DFT results

Formula  System  Functional  Remark  Result
one Cu atom filling a monovacancy 5.2 Å beneath the Rh(110) surface  -  BEEF-vdW on rescaled rev-vdW-DF2 geometries  the same calculation in rev-vdW-DF2 missed its lab check on pure metals  energy to replace one rhodium atom with copper using the elemental solids as reservoirs 0.24 eV
substitutional iodine impurity on a host site 4.6 Å below the stepped (211) face of iridium  -  r2SCAN+rVV10 on rescaled rev-vdW-DF2 geometries  the same calculation in rev-vdW-DF2 missed its lab check on pure metals  incorporation energy of I in place of Ir (I supplied by gaseous HI minus ½ H₂, displaced atom going to crystalline Ir) 4.93 eV
Al in place of one Si atom 0.6 Å below the Si-terminated hexagonal MoSi2(10-11) surface  -  r2SCAN+rVV10 on rescaled rev-vdW-DF2 geometries  the same calculation in rev-vdW-DF2 missed its lab check on pure metals  energy to replace one silicon atom with aluminum using the elemental solids as reservoirs -0.06 eV; E_seg (vs. equivalent site 4.5 Å deep, negative when this site is preferred) -0.11 eV
W atom occupying an Nb site in amorphous Ni₆₀Nb₄₀  avg. over sites  r2SCAN  not checked against measurements; a learned potential made the glass; only 2 sites gave a value  E_sub with μ_W and μ_Nb set to the bulk elements 0.67 eV